Formula, Case, Functional, Remark, Result
unfunctionalized (0001) face of hexagonal La2O3, "B atom (in B2H6; bonded to 3 H, and to O of the surface) of reacted B2H6 (rearranged), coverage 0.83 × 10¹⁴ cm⁻²", r²SCAN ΔSCF on r²SCAN+rVV10 geometries, "its lab check passed, but had no case like this; other products may be lower; a little less sure, as it converged slowly", "B 1s core ionization energy (relative to the vacuum level of the surface with no adsorbate, calibrated using one experimental peak) 194.51 eV"
amorphous In-Zn-O with In:Zn = 1:3, "O atom (bonded to 1 In and 3 Zn; 2.99 Å from the defect) at an O vacancy holding one H (charge -1; as H on metal; the missing O was bonded to 1 In and 3 Zn; nearest metals In at 1.7 Å, Zn at 1.9 Å, Zn at 2.0 Å, Zn at 2.2 Å and Zn at 3.1 Å)", DFT (r2SCAN), "not checked against measurements; a learned potential made the glass; it may ionize in a larger cell; metals trap two of the electrons, and in HSE06 such forms are almost never as stable as charge +1; without the cell's charged background, about 0.2 eV higher per unit of positive charge; with the core hole its sign may differ", initial-state contribution to the O 1s binding energy shift from the average over O atoms in the defect-free film 0.41 eV; initial-state O 1s core-level binding energy shift relative to the same atom in the defect-free structure -0.05 eV